Computed values

HISS gives the complex of a regular Si–Si bond and added N close to the Si(001)–SiO<sub>2</sub> interface (structural model 3) (Si side of interface 1, d = 1.6 Å) (remark: one site in one model; the defect moves or rebonds away from this site; not checked against measurements) a defect passivation energy with chemical potentials set by N<sub>2</sub> molecules (Fermi energy at Si midgap, negative if exothermic) of -1.77 eV and an E(products) − E(reactants) for passivation by NH<sub>3</sub> yielding 3/2 H<sub>2</sub>, with ε<sub>F</sub> at silicon midgap of -0.54 eV.